DFT results

r²SCAN run on orthorhombic SrRhGe2 (space group Cmcm, #63) finished: ħω_p = 4.51 eV, r.m.s. Fermi speed = 5.99 ×10⁵ m/s, λ × ρ0 = 15.2 ×10⁻¹⁶ Ω m², smallest intraband plasma frequency = 3.21 eV, max. plasma freq. = 5.61 eV, ρλ product along the best axis = 9.92 ×10⁻¹⁶ Ω m²